DFT results

When HfTiTe3 (space group P2_1/m) is calculated with DFT-PBEsol, the average bond length from Te to its 3 closest atoms is 2.796 Å.